DFT results

Q: What does SevenNet-l3i5 (machine-learned potential) give for Ba2CaRuSe6 [I4/m]?
A: The energy of formation is -1.2 eV/atom.

Q: What does r²SCAN-L give for Ta2SiP [P4mm, no. 99]?
A: The energy of formation is -0.4 eV/atom.

Task: estimate the GGA-PBEsol result for TaW2Ru2 [I4/mmm, no. 139].
Answer: energy of formation 0.1 eV/atom

Q: What does GGA-PBEsol give for Mg2Co3Ga [R-3m, no. 166]?
A: The energy of formation is -0.1 eV/atom.

Q: What does optB88-vdW give for PbSi2CGe2 [Imm2, no. 44]?
A: The energy of formation is 0.4 eV/atom.

Task: estimate the GGA-PBEsol result for Zn2CuAl3 [P-3m1, no. 164].
Answer: energy of formation 0.1 eV/atom

Task: estimate the LDA result for MoAl [Cmmm, no. 65].
Answer: energy of formation -0.1 eV/atom

Task: estimate the vdW-DF3-opt1 result for Ge3Te4 [R-3m, no. 166].
Answer: energy of formation -0.1 eV/atom

Q: What does r²SCAN+rVV10 give for WMoSSe3 [P3m1]?
A: The energy of formation is -0.8 eV/atom.

Q: What does r²SCAN give for GaAlSSe2 [Cc, no. 9]?
A: The energy of formation is -0.9 eV/atom.

Task: estimate the PET-OMAD-S (machine-learned potential) result for SnPbInI7 [Cm].
Answer: energy of formation -0.7 eV/atom

Q: What does PET-OMat-S (machine-learned potential) give for TbSc4 [Fmmm, no. 69]?
A: The energy of formation is 0.1 eV/atom.